| crystal | symmetry | system | functional | remark | result |
|---|---|---|---|---|---|
| 2H-MoTe2 | P63/mmc | interstitial Fe | r2SCAN+rVV10 with HSE06 band edges | a lower state may be missing; a further charge may be stable | q_max (stable charge states) 1 e |
| the reaction SiCl4* → SiCl3* + Cl* on Ni-terminated δ-Ni2Si(100) (axes b < a < c) precovered with 3.8 SiCl per nm² | - | 1.05 nm² cell | optB88-vdW//rev-vdW-DF2 | not checked against measurements | ΔE_rxn (species adsorbed separately) -0.95 eV |
| zinc-blende ZnS(110), with one H2S for each top Zn, a third of them split into SH and H | - | band of the S-H stretch of SH bonded to Hf and Zn (2 modes per cell) at the reacting site after the step S-H* + HfCl4 → S-HfCl3* + HCl, 1.2 nm² cell | PBEsol | not checked against measurements; the product may have lower forms; rough, from few k-points | total in-plane IR intensity per cell (both components added) 5.1 km/mol |
| PF₃(a) → PF₂(a) + F(a) on the Al-terminated (100) face of NiAl | - | - | harmonic transition-state theory on rev-vdW-DF2 | this method missed its lab check on barriers; further bonds break past the saddle | log10 k_fwd (s⁻¹) at 200 °C 12.5; log10 k_fwd (s⁻¹) at 300 °C 12.6; log10 k_fwd (s⁻¹) at 400 °C 12.7; log10 of the reactive sticking probability at 300 °C 0.0 |
| beta-silicon nitride | - | As_Si defect, q = -1, As displaced from the lattice site on relaxation, similar to a vacancy–interstitial complex | PBEsol (partly with r2SCAN force constants) + T-matrix | not checked against measurements; the defect's scattering is probably a little low; a charged defect's resonance can depend on the cell's size; this method makes the pure crystal's conductivity far too high | frequency of the lowest phonon-scattering resonance, sharp or broad, determined from scattering phase shifts 4.0 THz |
| bare Pt(111) | - | O atom (in C6H5CoO; bonded to C) of the adsorbed product of the step CoCp(CO)2 → Co(C5H5)(CO)* + CO*, coverage 0.94 per nm² | r2SCAN+rVV10 | not fully relaxed in its magnetic state; the product may have lower forms | bonded O–C distance 1.17 Å; z − z(top heavy atom of the adsorbate-free surface) 2.8 Å |
| densified vitreous SiO₂ | - | reaction Si-O + NH3 → Si-NH2 + H-O of one molecule with one Si-O bond, attack on Si bonded to 4 O, cleaving one typical 1.62 Å bond to O that bridges 2 Si at 125° | r2SCAN+rVV10 | the glass is a bond-switching model; other bonds change too | ΔZPE of the pre-reaction complex (vs. free molecule + bare glass) 0.20 eV; zero-point contribution to the energy of reaction (referenced to the isolated molecule and pristine glass) 0.16 eV |
| In-Zn-O in the amorphous phase (In:Zn at. ratio 5:1) | - | O atom (bonded to 3 In and 1 Zn; 4.00 Å from the defect) at an O vacancy (charge +2; the missing O was bonded to 3 In; nearest metals In at 2.1 Å, In at 2.1 Å, In at 2.7 Å, Zn at 3.0 Å and In at 3.8 Å) | r2SCAN | such values missed their lab check; a learned potential made the glass; the sign means little, as η is near 1 | C_Q(¹⁷O) 0.98 MHz; asymmetry ηQ of the quadrupole coupling tensor 0.99 |
| the reaction HCOOH* → CHOH* + O* on Rh(100) | - | - | RPBE//rev-vdW-DF2 | - | intrinsic activation energy of the surface step, from the adsorbed reactant 1.16 eV; saddle-point energy with respect to the gaseous reactant 0.99 eV |
| near-interface trivalent silicon (two Si back bonds, one O back bond), Al₂O₃ on Si(001) | - | 0.6 Å into the Si from interface 1, the upper (001) face of Si against Al2O3, total charge 0, reaction: Si-H + HCl → Si-Cl + H2 | r2SCAN | one path at one site in one model; not checked against measurements | reaction energy referenced to isolated reactants, with the products fully separated -0.24 eV |
| 4H-SiC | P63mc | interstitial Ni, 4H polytype, charge +1, 1 unpaired electron, no free-carrier scattering, averaged over directions | PBEsol (partly with r2SCAN force constants) + T-matrix and Boltzmann transport | the same calculation in r2SCAN missed its lab check on dopants that give free carriers; the defect's scattering is probably a little low; leaves out scattering by the defect's spin or reorientation; rough, as it's largely extrapolated to long waves; rough, as its electronic state depends on the k-points; sensitive to a small gap between the defect's levels | phonon thermal conductivity at 300 K and a defect density of 1 × 10²¹ cm⁻³ 65.8 W m⁻¹ K⁻¹ |
| hydroxylated m-HfO₂(1̄11) with 2.3 terminal and 2.3 bridging OH groups per nm² | - | band of the Hf-O stretch of O bonded to Hf and Si (one mode per cell) at the reacting site after the step O-H* + SiMe3Cl → O-SiMe3* + HCl, 1.3 nm² surface cell | rev-vdW-DF2 | not checked against measurements; the product may have lower forms; less sure, as it couples to atoms that were held | out-of-plane IR intensity per cell 7.1 km/mol |